DFT results

F7Gd2Rb in Cmmm / r²SCAN / mean spins with what they induce (Gd): 7 μB
ZrFeSi in P4/nmm / r²SCAN / mean spins with what they induce (Fe): 2.38 μB